DFT results

beta-SiC, gold at the carbon position, charge +3, no free-carrier scattering, 1e20 defects/cm³, 300 K, relaxation-time approximation / PBEsol (partly with r²SCAN force constants) + T-matrix and Boltzmann transport (remark: the same calculation in r2SCAN missed its lab check on dopants that give free carriers; the defect's scattering is probably a little low; from a small supercell, whose images affect the defect strongly) / phonon frequency (below which 50% of the heat is carried) 5.5 THz / phonon mean free path (below which 50% of the heat is carried) 150 nm
beta-Ga2O3 [C2/m], Sc on Ga's site, octahedral Ga site, neutral, 1e20 defects/cm³, 300 K, relaxation-time approximation / HSE06 (partly with r²SCAN force constants) + T-matrix and Boltzmann transport (remark: the same calculation in r2SCAN missed its lab check) / phonon frequency (below which 50% of the heat is carried) 2.2 THz / phonon mean free path (below which 50% of the heat is carried) 75 nm
zinc-blende BP [F-43m], S on P's site, charge +1, no free-carrier scattering, 1e20 defects/cm³, 300 K, relaxation-time approximation / HSE06 (partly with r²SCAN force constants) + T-matrix and Boltzmann transport (remark: the same calculation in r2SCAN missed its lab check on dopants that give free carriers) / phonon frequency (below which 50% of the heat is carried) 5.6 THz / phonon mean free path (below which 50% of the heat is carried) 630 nm
wurtzite BeO, O vacancy, neutral, 1e20 defects/cm³, 300 K, relaxation-time approximation / r²SCAN + T-matrix and Boltzmann transport (remark: this method missed its lab check; a lower structure may have been missed; this charge state may not be the stable one) / phonon frequency (below which 50% of the heat is carried) 8.3 THz / phonon mean free path (below which 50% of the heat is carried) 58 nm
cubic BAs, nitrogen interstitial defect, charge -1, no free-carrier scattering, 1e20 defects/cm³, 300 K, relaxation-time approximation / HSE06 (partly with r²SCAN force constants) + T-matrix and Boltzmann transport (remark: the same calculation in r2SCAN missed its lab check on dopants that give free carriers; from a small supercell, whose images affect the defect strongly; rough, as an atom is too loosely held to be harmonic; rough, as it relaxed to another structure than r2SCAN's; that move may be an artifact of one k-point; rough, as its distortion may be an artifact of one k-point) / phonon frequency (below which 50% of the heat is carried) 3.8 THz / phonon mean free path (below which 50% of the heat is carried) 270 nm
BN [F4̄3m, cubic], carbon at the boron position, charge -1, C relaxed off the site, no free-carrier scattering, 1e20 defects/cm³, 300 K, relaxation-time approximation / PBEsol (partly with r²SCAN force constants) + T-matrix and Boltzmann transport (remark: the same calculation in r2SCAN missed its lab check on dopants that give free carriers; the defect's scattering is probably a little low) / phonon frequency (below which 50% of the heat is carried) 7.0 THz / phonon mean free path (below which 50% of the heat is carried) 440 nm
α-Al₂O₃, indium at the aluminum position, charge -2, In relaxed off the site, no free-carrier scattering, 1e20 defects/cm³, 300 K, relaxation-time approximation / PBEsol (partly with r²SCAN force constants) + T-matrix and Boltzmann transport (remark: the same calculation in r2SCAN missed its lab check on dopants that give free carriers; the defect's scattering is probably a little low; may not be converged in the phonon mesh) / phonon frequency (below which 50% of the heat is carried) 4.6 THz / phonon mean free path (below which 50% of the heat is carried) 33 nm
MgO [Fm3̄m, cubic], lithium interstitial defect, charge +1, no free-carrier scattering, 1e20 defects/cm³, 300 K, relaxation-time approximation / r²SCAN + T-matrix and Boltzmann transport (remark: this method missed its lab check on dopants that give free carriers; the defect's scattering is probably a little low) / phonon frequency (below which 50% of the heat is carried) 5.6 THz / phonon mean free path (below which 50% of the heat is carried) 38 nm
bixbyite In₂O₃ [Ia3̄, cubic], hydrogen interstitial defect, charge +1, no free-carrier scattering, 1e20 defects/cm³, 300 K, relaxation-time approximation / PBEsol (partly with r²SCAN force constants) + T-matrix and Boltzmann transport (remark: the same calculation in r2SCAN missed its lab check on dopants that give free carriers; the defect's scattering is probably a little low) / phonon frequency (below which 50% of the heat is carried) 1.5 THz / phonon mean free path (below which 50% of the heat is carried) 130 nm
baddeleyite-type HfO₂, zirconium at the hafnium position, neutral, 1e20 defects/cm³, 300 K, relaxation-time approximation / HSE06 (partly with r²SCAN force constants) + T-matrix and Boltzmann transport (remark: the same calculation in r2SCAN missed its lab check; the host's anharmonic force constants fit less well than usual) / phonon frequency (below which 50% of the heat is carried) 2.3 THz / phonon mean free path (below which 50% of the heat is carried) 42 nm
rutile GeO₂, arsenic at the germanium position, charge +1, no free-carrier scattering, 1e20 defects/cm³, 300 K, relaxation-time approximation / PBEsol (partly with r²SCAN force constants) + T-matrix and Boltzmann transport (remark: the same calculation in r2SCAN missed its lab check on dopants that give free carriers; the defect's scattering is probably a little low; the change in the bonds probably reaches beyond the atoms calculated) / phonon frequency (below which 50% of the heat is carried) 3.9 THz / phonon mean free path (below which 50% of the heat is carried) 60 nm
cubic diamond (C), substitutional oxygen atom, neutral, 2 unpaired electrons, 1e20 defects/cm³, 300 K, relaxation-time approximation / HSE06 (partly with r²SCAN force constants) + T-matrix and Boltzmann transport (remark: the same calculation in r2SCAN missed its lab check; leaves out scattering by the defect's spin or reorientation; from a small supercell, whose images affect the defect strongly) / phonon frequency (below which 50% of the heat is carried) 5.7 THz / phonon mean free path (below which 50% of the heat is carried) 1900 nm
alpha-GaN, aluminum at the gallium position, neutral, 1e20 defects/cm³, 300 K, relaxation-time approximation / PBEsol (partly with r²SCAN force constants) + T-matrix and Boltzmann transport (remark: the same calculation in r2SCAN missed its lab check) / phonon frequency (below which 50% of the heat is carried) 2.5 THz / phonon mean free path (below which 50% of the heat is carried) 660 nm
diamond-cubic Ge [Fd3̄m, cubic], substitutional hydrogen atom, charge -3, H relaxed off the site, like an interstitial beside a vacancy, no free-carrier scattering, 1e20 defects/cm³, 300 K, relaxation-time approximation / HSE06 (partly with r²SCAN force constants) + T-matrix and Boltzmann transport (remark: the same calculation in r2SCAN missed its lab check on dopants that give free carriers; rough, as its electronic state depends on the k-points; rough, as an atom is too loosely held to be harmonic) / phonon frequency (below which 50% of the heat is carried) 0.85 THz / phonon mean free path (below which 50% of the heat is carried) 890 nm
zinc-blende GaAs, gadolinium at the gallium position, neutral, 1e20 defects/cm³, 300 K, relaxation-time approximation / r²SCAN + T-matrix and Boltzmann transport (remark: this method missed its lab check) / phonon frequency (below which 50% of the heat is carried) 2.3 THz / phonon mean free path (below which 50% of the heat is carried) 78 nm
zinc-blende InP, fluorine interstitial defect, charge -1, no free-carrier scattering, 1e20 defects/cm³, 300 K, relaxation-time approximation / PBEsol (partly with r²SCAN force constants) + T-matrix and Boltzmann transport (remark: the same calculation in r2SCAN missed its lab check on dopants that give free carriers; the defect's scattering is probably a little low) / phonon frequency (below which 50% of the heat is carried) 1.3 THz / phonon mean free path (below which 50% of the heat is carried) 470 nm
zinc-blende AlP [F4̄3m, cubic], hydrogen interstitial defect, charge +1, no free-carrier scattering, 1e20 defects/cm³, 300 K, relaxation-time approximation / PBEsol (partly with r²SCAN force constants) + T-matrix and Boltzmann transport (remark: the same calculation in r2SCAN missed its lab check on dopants that give free carriers; the defect's scattering is probably a little low; rough, as an atom is too loosely held to be harmonic; rough, as it relaxed to another structure than r2SCAN's; that move may be an artifact of one k-point) / phonon frequency (below which 50% of the heat is carried) 3.3 THz / phonon mean free path (below which 50% of the heat is carried) 58 nm
wurtzite AlN [P63mc], K on Al's site, charge -2, no free-carrier scattering, 1e20 defects/cm³, 300 K, relaxation-time approximation / PBEsol (partly with r²SCAN force constants) + T-matrix and Boltzmann transport (remark: the same calculation in r2SCAN missed its lab check on dopants that give free carriers; the defect's scattering is probably a little low) / phonon frequency (below which 50% of the heat is carried) 4.8 THz / phonon mean free path (below which 50% of the heat is carried) 91 nm
Si-I, substitutional manganese atom, neutral, 3 unpaired electrons, 1e20 defects/cm³, 300 K, relaxation-time approximation / r²SCAN + T-matrix and Boltzmann transport (remark: this method missed its lab check; leaves out scattering by the defect's spin or reorientation; rough, as its electronic state depends on the k-points; sensitive to a small gap between the defect's levels) / phonon frequency (below which 50% of the heat is carried) 4.6 THz / phonon mean free path (below which 50% of the heat is carried) 49 nm
zinc-blende Ge₀.₅Si₀.₅ [F4̄3m, cubic], hafnium at the germanium position, ordered model, neutral, Hf relaxed off the site, 1e20 defects/cm³, 300 K, relaxation-time approximation / PBEsol (partly with r²SCAN force constants) + T-matrix and Boltzmann transport (remark: the same calculation in r2SCAN missed its lab check; from a small supercell, whose images affect the defect strongly; the real, disordered material conducts heat much less well) / phonon frequency (below which 50% of the heat is carried) 1.0 THz / phonon mean free path (below which 50% of the heat is carried) 930 nm
ZnInGaO₄ [R3m, rhombohedral], arsenic at the indium position, ordered model, neutral, 1e20 defects/cm³, 300 K, relaxation-time approximation / r²SCAN + T-matrix and Boltzmann transport (remark: this method missed its lab check; the real, disordered material conducts heat much less well) / phonon frequency (below which 50% of the heat is carried) 1.4 THz / phonon mean free path (below which 50% of the heat is carried) 240 nm
AlSb [F4̄3m, cubic], arsenic at the aluminum position, neutral, 1e20 defects/cm³, 300 K, relaxation-time approximation / r²SCAN + T-matrix and Boltzmann transport (remark: this method missed its lab check) / phonon frequency (below which 50% of the heat is carried) 1.9 THz / phonon mean free path (below which 50% of the heat is carried) 140 nm
β-Si₃N₄, sulfur at the nitrogen position, 2c (on the threefold axis) N site, charge +1, no free-carrier scattering, 1e20 defects/cm³, 300 K, relaxation-time approximation / r²SCAN + T-matrix and Boltzmann transport (remark: this method missed its lab check on dopants that give free carriers; the defect's scattering is probably a little low; this method makes the pure crystal's conductivity far too high) / phonon frequency (below which 50% of the heat is carried) 3.6 THz / phonon mean free path (below which 50% of the heat is carried) 420 nm
rutile SnO₂, hafnium at the tin position, neutral, 1e20 defects/cm³, 300 K, relaxation-time approximation / HSE06 (partly with r²SCAN force constants) + T-matrix and Boltzmann transport (remark: the same calculation in r2SCAN missed its lab check) / phonon frequency (below which 50% of the heat is carried) 2.9 THz / phonon mean free path (below which 50% of the heat is carried) 70 nm